First-principles data

Crystal	Space group	measured	Theory	Result
indium aluminum sulfide InAlS$_3$	Cmc2$_1$	-	r2SCAN+rVV10	mass density 3.55 g/cm3; cohesive energy per atom 4.14 eV per atom
chalcopyrite CuInTe$_2$	-	density 6 g/cm³ (chalcopyrite), cohesive energy 2.78 eV per atom (heat of atomization)	r2SCAN+rVV10	mass density 6.04 g/cm3; E$_{compound}$ − E$_{competing}$ phases -27 meV atom⁻¹; cohesive energy per atom 3.28 eV per atom
yttrium zinc selenide Y$_2$ZnSe$_4$	R-3m	-	r²SCAN	mass density 4.89 g/cm3; E$_{compound}$ − E$_{competing}$ phases 39 meV atom⁻¹; cohesive energy per atom 4.61 eV per atom
LiNbO3-type ZnGeO3	R3c	-	r²SCAN	mass density 6.52 g/cm3; E$_{compound}$ − E$_{competing}$ phases 81 meV atom⁻¹; cohesive energy per atom 4.47 eV per atom
RbAsS6	P21/m	-	r2SCAN+rVV10	mass density 2.66 g/cm3; E$_{compound}$ − E$_{competing}$ phases 45 meV atom⁻¹; cohesive energy per atom 3.15 eV per atom
magnesium iron oxide MgFe$_2$O$_4$	R-3m	MgFe2O4 (spinel, Fd-3m): density 4.52 g/cm³ (given as specific gravity)	r2SCAN+U	mass density 4.21 g/cm3; E$_{compound}$ − E$_{competing}$ phases 115 meV atom⁻¹
nickel germanide Ni$_2$Ge	C2/m	-	r²SCAN	mass density 8.91 g/cm3; cohesive energy per atom 4.59 eV per atom; total density of states (TDOS) at E$_F$ 0.672 per eV per atom
Fe$_7$Pd$_6$ intermetallic	Pbam	-	r²SCAN	mass density 9.73 g/cm3; E$_{compound}$ − E$_{competing}$ phases 59 meV atom⁻¹; cohesive energy per atom 4.45 eV per atom; total density of states (TDOS) at E$_F$ 0.45 per eV per atom